Computed values

Q: What does EV93 give for Cu incorporated on the Pb sublattice (Cu_Pb) in La2O6PbTi (space group #146) (1 in 4)?
A: The total spin moment m_s of the cell is 0.998 Bohr magnetons and the maximum local spin moment is 0.455 Bohr magnetons.

Q: What does optB88-vdW give for Fe incorporated on the Li sublattice (Fe_Li) (3-fold site) in anticotunnite lithia (1 in 16)?
A: The total spin moment m_s of the cell is 3 Bohr magnetons and the maximum local spin moment is 2.758 Bohr magnetons.

Q: What does DFT-PBEsol give for Bi substituting for Ru in Ba3CaRu2O9 (space group P63/mmc) (1 in 4) (remark: not the ground state)?
A: The total spin moment m_s of the cell is 7 Bohr magnetons and the maximum local spin moment is 1.500 Bohr magnetons.

Q: What does r²SCAN+rVV10 give for Ga incorporated on the Fe sublattice (Ga_Fe) in Ba3CaFe2O9 (space group #164) (1 in 6)?
A: The total spin moment m_s of the cell is 1 Bohr magnetons and the maximum local spin moment is 2.359 Bohr magnetons.

Task: estimate the DFT (LDA) result for Bi substituting for S (site 3 of 3) in Y3MnAlS7 (space group P63) (1 in 14) (remark: not the ground state; doubtful: the moment doesn't fit the electron count, so bands are partly filled on this k-mesh).
Answer: total spin moment m_s of the cell 8.755 Bohr magnetons and maximum local spin moment 4.002 Bohr magnetons

Q: What does DFT-PBEsol give for Nb substituting for V in VSe (space group Cmcm) (1 in 16) (remark: doubtful)?
A: The total spin moment m_s of the cell is 0.148 Bohr magnetons and the maximum local spin moment is 2.028 Bohr magnetons.

Q: What does PBEsol+U give for Cl substituting for O (site 2 of 2) in TiSn2O6 (space group P42/mnm) (1 in 24)?
A: The total spin moment m_s of the cell is 0.999 Bohr magnetons and the maximum local spin moment is 0.407 Bohr magnetons.

Task: estimate the DFT (r2SCAN) result for P incorporated on the Se sublattice (P_Se) in GeSe2 (germanium(IV) selenide) (space group #12) (1 in 24).
Answer: total spin moment m_s of the cell 1 Bohr magnetons and maximum local spin moment 0.457 Bohr magnetons

Q: What does SOGGA11 give for Lu incorporated on the Hf sublattice (Lu_Hf) in cotunnite hafnium dioxide (space group #62) (1 in 8) (remark: doubtful)?
A: The total spin moment m_s of the cell is 0.020 Bohr magnetons and the maximum local spin moment is 0.003 Bohr magnetons.

Task: estimate the hybrid DFT (HSE06) result for Ag incorporated on the Sn sublattice (Ag_Sn) in LiNbO3-type zinc tin trioxide (1 in 8).
Answer: total spin moment m_s of the cell 1 Bohr magnetons and maximum local spin moment 0.471 Bohr magnetons

Task: estimate the MS1 result for Ni incorporated on the Te sublattice (Ni_Te) in TeO2 (tellurium(IV) oxide) (space group #19) (12.5% Ni).
Answer: total spin moment m_s of the cell 2 Bohr magnetons and maximum local spin moment 1.696 Bohr magnetons

Q: What does DFT (r2SCAN) give for Au substituting for Cd (site 1 of 2) in Cd3ZnO4 (space group Pmn21) (1 in 12)?
A: The total spin moment m_s of the cell is 1 Bohr magnetons and the maximum local spin moment is 0.300 Bohr magnetons.

Task: estimate the r²SCAN+rVV10 result for Sr substituting for In in In2Ge2O7 (space group Fd-3m) (1 in 8).
Answer: total spin moment m_s of the cell 1 Bohr magnetons and maximum local spin moment 0.074 Bohr magnetons

Q: What does r²SCAN+D3(BJ)-ATM give for Rh incorporated on the Sr sublattice (Rh_Sr) (4-fold site) in SrHfO3 (strontium hafnium oxide) (space group #63) (1 in 8)?
A: The total spin moment m_s of the cell is 3 Bohr magnetons and the maximum local spin moment is 2.206 Bohr magnetons.

Q: What does DFT (LDA) give for Ca incorporated on the Y sublattice (Ca_Y) (site 2 of 2) in h-yttrium indate (1 in 6)?
A: The total spin moment m_s of the cell is 0.979 Bohr magnetons and the maximum local spin moment is 0.107 Bohr magnetons.

Task: estimate the OFR2 result for the neutral Sn vacancy (V_Sn) in CaCu3O12Sn4 (space group #204) (40-atom cell).
Answer: total spin moment m_s of the cell 1.999 Bohr magnetons and maximum local spin moment 0.192 Bohr magnetons

Q: What does DFT-PBEsol give for the neutral Ge vacancy (V_Ge) (next to 3 Ge and 1 Si) in Ge5Si8Sn (space group #8) (42-atom cell) (remark: doubtful: a label or description may not fit the structure that was computed)?
A: The total spin moment m_s of the cell is 0.185 Bohr magnetons and the maximum local spin moment is 0.031 Bohr magnetons.

Q: What does r²SCAN+rVV10 give for a neutral N vacancy (site 6 of 8) in In4GaAl3N8 (space group Cm) (32-atom cell) (remark: doubtful)?
A: The total spin moment m_s of the cell is 0.250 Bohr magnetons and the maximum local spin moment is 0.028 Bohr magnetons.

Q: What does r²SCAN+rVV10 give for Ni substituting for Bi in Bi4Si3O12 (space group I-43d) (1 in 8) (remark: doubtful: the run may have ended in a false, metastable or unconverged electronic or spin state)?
A: The total spin moment m_s of the cell is 3 Bohr magnetons.

Task: estimate the DFT (r2SCAN) result for the neutral In vacancy (V_In) (site 3 of 5) in Al2As8GaIn5 (space group #6) (32-atom cell) (remark: doubtful: the moment doesn't fit the electron count, so bands are partly filled on this k-mesh).
Answer: total spin moment m_s of the cell 1.889 Bohr magnetons and maximum local spin moment 0.377 Bohr magnetons

Q: What does DFT (LDA) give for the neutral Cd vacancy (V_Cd) (site 2 of 2) in Cd2HgS3 (space group #156) (24-atom cell) (remark: doubtful: the moment doesn't fit the electron count, so bands are partly filled on this k-mesh)?
A: The total spin moment m_s of the cell is 0.989 Bohr magnetons and the maximum local spin moment is 0.127 Bohr magnetons.

Task: estimate the DFT (r2SCAN) result for Ru incorporated on the Ga sublattice (Ru_Ga) in chalcopyrite copper gallium selenide (1 in 8).
Answer: total spin moment m_s of the cell 1 Bohr magnetons and maximum local spin moment 0.812 Bohr magnetons

Q: What does EV93 give for B incorporated on the C sublattice (B_C) in calcite (calcium carbonate) (1 in 8)?
A: The total spin moment m_s of the cell is 1.002 Bohr magnetons and the maximum local spin moment is 0.256 Bohr magnetons.

Task: estimate the EV93 result for Zr incorporated on the vanadium sublattice (Zr_V) in FeVO4 (iron(III) vanadate) (space group #119) (1 in 4) (remark: doubtful).
Answer: total spin moment m_s of the cell 0.013 Bohr magnetons and maximum local spin moment 3.637 Bohr magnetons

Task: estimate the WC result for Te incorporated on the Cu sublattice (Te_Cu) in 2H-copper(I) aluminate (1 in 8) (remark: doubtful).
Answer: total spin moment m_s of the cell 0.017 Bohr magnetons and maximum local spin moment 0.003 Bohr magnetons

Q: What does hybrid DFT (HSE06) give for Co incorporated on the Sb sublattice (Co_Sb) in famatinite (Cu3S4Sb) (1 in 4) (remark: doubtful)?
A: The total spin moment m_s of the cell is 0.151 Bohr magnetons.

Task: estimate the DFT (r2SCAN) result for Cs incorporated on the Rb sublattice (Cs_Rb) in F4Rb2V (space group #139) (1 in 8).
Answer: total spin moment m_s of the cell 0.000 Bohr magnetons and maximum local spin moment 2.412 Bohr magnetons

Q: What does WC give for Nb substituting for Ga in rock-salt GaN (space group Fm-3m) (1 in 27) (remark: doubtful: the moment doesn't fit the electron count, so bands are partly filled on this k-mesh)?
A: The total spin moment m_s of the cell is 0.667 Bohr magnetons and the maximum local spin moment is 0.459 Bohr magnetons.

Task: estimate the r²SCAN+rVV10 result for the neutral Sr vacancy (V_Sr) (6-fold site) in O6SnSr4 (space group #167) (44-atom cell).
Answer: total spin moment m_s of the cell 2 Bohr magnetons and maximum local spin moment 0.142 Bohr magnetons

Q: What does r²SCAN+rVV10 give for Ge incorporated on the Mo sublattice (Ge_Mo) in 2H-molybdenum(IV) telluride (1 in 8) (remark: doubtful: the moment doesn't fit the electron count, so bands are partly filled on this k-mesh)?
A: The total spin moment m_s of the cell is 1.248 Bohr magnetons and the maximum local spin moment is 0.372 Bohr magnetons.

Q: What does DFT-PBEsol give for Ni incorporated on the Al sublattice (Ni_Al) in AgAlSe4Zn2 (space group #121) (1 in 5) (remark: doubtful: the moment doesn't fit the electron count, so bands are partly filled on this k-mesh)?
A: The total spin moment m_s of the cell is 2.478 Bohr magnetons and the maximum local spin moment is 1.150 Bohr magnetons.

Q: What does MS2 give for the neutral As vacancy (V_As) in Al3As4Ga (space group #121) (32-atom cell) (remark: doubtful: the moment doesn't fit the electron count, so bands are partly filled on this k-mesh)?
A: The total spin moment m_s of the cell is 0.702 Bohr magnetons and the maximum local spin moment is 0.092 Bohr magnetons.